cubic Ba2 O6 Sn1 Ta1 (space group #225) by SevenNet-0 (machine-learned potential) => Debye temperature from elastic constants 367.9 K
Hf5MnAs4 (space group C2/m) by SevenNet-l3i5 (machine-learned potential) => Debye temperature from elastic constants 258.5 K